{"compound": "Sc4TiN5", "space_group": "I4/mmm, tetragonal", "method": "r²SCAN", "one-dimensional r.m.s. amplitude of vibration of scandium atoms at 298 K [Å]": 0.053, "one-dimensional r.m.s. amplitude of vibration of titanium atoms at 298 K [Å]": 0.067, "one-dimensional r.m.s. amplitude of vibration of nitrogen atoms at 298 K [Å]": 0.060}
{"compound": "Mn2HfSe6", "space_group": "C2/m, monoclinic", "method": "r2SCAN+rVV10", "one-dimensional r.m.s. amplitude of vibration of manganese atoms at 298 K [Å]": 0.095, "one-dimensional r.m.s. amplitude of vibration of hafnium atoms at 298 K [Å]": 0.103, "one-dimensional r.m.s. amplitude of vibration of selenium atoms at 298 K [Å]": 0.098}
{"compound": "La3GaOS5", "space_group": "Pnma, orthorhombic", "method": "r²SCAN", "one-dimensional r.m.s. amplitude of vibration of lanthanum atoms at 298 K [Å]": 0.082, "one-dimensional r.m.s. amplitude of vibration of gallium atoms at 298 K [Å]": 0.088, "one-dimensional r.m.s. amplitude of vibration of oxygen atoms at 298 K [Å]": 0.087, "one-dimensional r.m.s. amplitude of vibration of sulfur atoms at 298 K [Å]": 0.093}
{"compound": "AgMn2GeTe4", "space_group": "I-42m, tetragonal", "method": "r2SCAN+rVV10", "one-dimensional r.m.s. amplitude of vibration of silver atoms at 298 K [Å]": 0.189, "one-dimensional r.m.s. amplitude of vibration of manganese atoms at 298 K [Å]": 0.155, "one-dimensional r.m.s. amplitude of vibration of germanium atoms at 298 K [Å]": 0.135, "one-dimensional r.m.s. amplitude of vibration of tellurium atoms at 298 K [Å]": 0.148}
{"compound": "RbCuO", "space_group": "I4/mmm, tetragonal", "method": "r²SCAN", "one-dimensional r.m.s. amplitude of vibration of rubidium atoms at 298 K [Å]": 0.140, "one-dimensional r.m.s. amplitude of vibration of copper atoms at 298 K [Å]": 0.125, "one-dimensional r.m.s. amplitude of vibration of oxygen atoms at 298 K [Å]": 0.135}
{"compound": "Mg2PdO4", "space_group": "Imma, orthorhombic", "method": "r²SCAN", "one-dimensional r.m.s. amplitude of vibration of magnesium atoms at 298 K [Å]": 0.072, "one-dimensional r.m.s. amplitude of vibration of palladium atoms at 298 K [Å]": 0.054, "one-dimensional r.m.s. amplitude of vibration of oxygen atoms at 298 K [Å]": 0.071}
{"compound": "Z phase (CrNbN)", "method": "r²SCAN", "one-dimensional r.m.s. amplitude of vibration of chromium atoms at 298 K [Å]": 0.055, "one-dimensional r.m.s. amplitude of vibration of niobium atoms at 298 K [Å]": 0.051, "one-dimensional r.m.s. amplitude of vibration of nitrogen atoms at 298 K [Å]": 0.059}
{"compound": "MgMn2GaO6", "space_group": "P1, triclinic", "method": "r2SCAN+U", "one-dimensional r.m.s. amplitude of vibration of magnesium atoms at 298 K [Å]": 0.071, "one-dimensional r.m.s. amplitude of vibration of manganese atoms at 298 K [Å]": 0.057, "one-dimensional r.m.s. amplitude of vibration of gallium atoms at 298 K [Å]": 0.062, "one-dimensional r.m.s. amplitude of vibration of oxygen atoms at 298 K [Å]": 0.070}